DFT results

With LAK with a full core hole on r2SCAN geometries, we obtain for an O atom (neighbours Ga at 2.01 Å (which has 4 O), Zn at 2.05 Å (4 O), Zn at 2.06 Å (4 O), In at 2.23 Å (6 O); 2.28 Å from the defect) at an O vacancy (charge +2; the missing O was bonded to 2 Ga and 2 Zn; nearest metals Ga at 1.7 Å, Zn at 2.1 Å, Ga at 2.5 Å, Zn at 2.7 Å and Ga at 3.1 Å) in low-density non-crystalline InGaZnO$_4$ (mass density 4.75 g/cm³) (1 eV broadening, energies calibrated against the measured ZnO peak) (remark: such values missed their lab check; a learned potential made the glass; includes a lasting rearrangement of the glass) a photon energy at which the O K-edge absorption cross section first reaches 0.25 Mb of 531.77 eV, a center of gravity of the O K-edge absorption from 528 to 548 eV of 538.03 eV, a X-ray absorption peak energy E$_p$ (O K edge, 1st of 3 peaks) of 533.0 eV, an energy of the 2nd of 3 maxima in the oxygen K-edge X-ray absorption spectrum of 535.9 eV and an O K-edge absorption peak energy (3rd of 3 peaks) of 542.8 eV.
With r2SCAN with a full core hole, we obtain for an O atom (neighbours Ga at 1.94 Å (which has 4 O), Ga at 1.95 Å (4 O), Ga at 2.06 Å (5 O), Zn at 2.31 Å (5 O)) in a-In–Ga–Zn–O with cation ratio In:Ga:Zn = 1:4:1 (no defects, quench #1, broadening = 1 eV, energy calibrated to expt. ZnO peak) (remark: such values missed their lab check; a learned potential made the glass) a photon energy at which the O K-edge absorption cross section first reaches 0.25 Mb of 533.00 eV, a center of gravity of the O K-edge absorption from 528 to 548 eV of 538.38 eV and an O K-edge XAS peak position (only peak) of 534.2 eV.
Calculations on an O atom (neighbours Ga at 1.90 Å (which has 4 O), Ga at 1.99 Å (4 O), In at 2.26 Å (6 O), In at 2.41 Å (6 O)) in a-In–Ga–Zn–O with cation ratio In:Ga:Zn = 3:2:1 (no defects, quench #3, broadening = 1 eV, energy calibrated to expt. ZnO peak) with LAK with a full core hole on r2SCAN geometries (remark: such values missed their lab check; a learned potential made the glass) yield a photon energy at which the O K-edge absorption cross section first reaches 0.25 Mb of 532.40 eV, a center of gravity of the O K-edge absorption from 528 to 548 eV of 538.02 eV, a X-ray absorption peak energy E$_p$ (O K edge, 1st of 2 peaks) of 534.2 eV and an energy of the 2nd of 2 maxima in the oxygen K-edge X-ray absorption spectrum of 536.6 eV.
Calculations on an O atom (neighbours Zn at 1.98 Å (which has 4 O), Zn at 2.00 Å (4 O), Zn at 2.03 Å (4 O), Zn at 2.04 Å (4 O)) in amorphous Ga-Zn mixed oxide with a molar Ga-to-Zn ratio of 1:5 (no defects, quench #4, broadening = 1 eV, energy calibrated to expt. ZnO peak) with LAK with a full core hole on r2SCAN geometries (remark: such values missed their lab check; a learned potential made the glass) yield a photon energy at which the O K-edge absorption cross section first reaches 0.25 Mb of 532.02 eV, a center of gravity of the O K-edge absorption from 528 to 548 eV of 538.30 eV, a X-ray absorption peak energy E$_p$ (O K edge, 1st of 4 peaks) of 534.7 eV, an energy of the 2nd of 4 maxima in the oxygen K-edge X-ray absorption spectrum of 537.0 eV, an O K-edge absorption peak energy (3rd of 4 peaks) of 542.8 eV and an O K-edge XANES peak energy (peak 4 of 4) of 545.4 eV.
Calculations on an O atom (neighbours Zn at 1.90 Å (which has 4 O), In at 2.18 Å (5 O), In at 2.22 Å (6 O), In at 2.40 Å (6 O)) in amorphous In-Zn mixed oxide with a molar In-to-Zn ratio of 2:1 (no defects, quench #7, broadening = 1 eV, energy calibrated to expt. ZnO peak) with r2SCAN with a full core hole (remark: such values missed their lab check; a learned potential made the glass) yield a photon energy at which the O K-edge absorption cross section first reaches 0.25 Mb of 531.64 eV, a center of gravity of the O K-edge absorption from 528 to 548 eV of 538.18 eV, a X-ray absorption peak energy E$_p$ (O K edge, 1st of 4 peaks) of 533.3 eV, an energy of the 2nd of 4 maxima in the oxygen K-edge X-ray absorption spectrum of 535.4 eV, an O K-edge absorption peak energy (3rd of 4 peaks) of 536.8 eV and an O K-edge XANES peak energy (peak 4 of 4) of 544.8 eV.